First-principles data

Calculations on the reaction O-AlMe2* + H2O2 → O-AlMe(OOH)* + CH4 (co-reactant's ligand exchange; following O-H* + AlMe3 → O-AlMe2* + CH4; the grafted Al is bonded to one O and one OH of the surface) on OH-terminated α-cristobalite SiO₂(101) with 4.9 OH nm⁻² as single silanols (computational cell spanning 1.63 nm^2) with HSE06-D3(BJ)//r2SCAN+rVV10 with a CCSD(T) cluster correction (remark: r2SCAN+rVV10 missed its lab check on barriers) yield an activation barrier (from the adsorbed state) of 1.06 eV, a transition-state energy (relative to the separated reactants) of 0.28 eV and a reverse barrier (from the adsorbed products) of 1.36 eV.